First-principles data

Formula	Symmetry	System	Functional	Remark	E$_{f}$ [eV atom⁻¹]
Rb2RuCl4Br2	I4/mmm, tetragonal	-	DFT (PBEsol)	-	-1.24
HfZr2NbS8	C2/m	sheet, 1 layer	r2SCAN meta-GGA	doubtful: it includes the strain energy of another functional's geometry	-1.60
Sc$_{5}$AsSe$_{5}$	C2/m, #12	-	r²SCAN+D3(BJ)-ATM+SOC	doubtful: it includes the strain energy of another functional's geometry	-1.94
MgLa$_{2}$Co$_{2}$	Immm, #71	-	DFT-LDA	doubtful: it includes the strain energy of another functional's geometry	-0.04
Ag2Cu5	I4/mmm	-	OFR2	doubtful: it includes the strain energy of another functional's geometry	0.06
SrCuSn$_{2}$	Cmcm, #63	-	PET-OMat-S (machine-learned potential)	-	-0.44
Y$_{3}$Sn$_{2}$Ge$_{2}$	Cmcm, #63	-	BLYP	doubtful: it includes the strain energy of another functional's geometry	-0.60
ZrFeGa	P-62m	-	DFT (PBEsol)	-	-0.44
Ba$_{3}$SrN$_{2}$FBr	Pm, #6	-	WC	doubtful: it includes the strain energy of another functional's geometry	-1.82
Cs$_{2}$CaCl$_{2}$IBr	Cmcm, #63	-	AM05	doubtful: it includes the strain energy of another functional's geometry	-2.31
ScPt2Zn	P4/mmm	-	HSE06 hybrid DFT	doubtful: it includes the strain energy of another functional's geometry	-1.13
MgSc$_{4}$PtCu$_{2}$	R$\bar{3}$m, #166	-	BEEF-vdW	doubtful: it includes the strain energy of another functional's geometry	-0.45
Ta3Fe8Sn	R3m	-	PET-OMat-S (machine-learned potential)	-	-0.16
In$_{3}$Al$_{2}$AsSb$_{4}$	C2, #5	-	PET-OMAD-S+D3(BJ) (machine-learned potential)	-	-0.04
Hf7Ti5N16	Pm	-	PET-OMAD-S+D3(BJ) (machine-learned potential)	-	-1.75
Hf$_{2}$ZrTiS$_{8}$	Pm, #6	nanosheet, 1 layer	PET-OMat-S (machine-learned potential)	doubtful: it includes the strain energy of another functional's geometry	-1.50